Task: estimate the r2SCAN result for an O atom (bonded to 1 In, 1 Ga and 1 Zn; 3.66 Å from the defect) at interstitial H (charge -1; as a hydroxyl; nearest metals Ga at 2.4 Å, Zn at 2.6 Å, In at 2.8 Å, Zn at 3.3 Å and Zn at 3.4 Å) in amorphous InGaZnO4 of low density (4.75 g/cm³) (remark: such values missed their lab check; a learned potential made the glass; metals trap two of the electrons, and in HSE06 such forms are almost never as stable as charge +1; includes a lasting rearrangement of the glass).
Answer: quadrupole coupling C_Q of ¹⁷O 4.73 MHz and field-gradient asymmetry η 0.41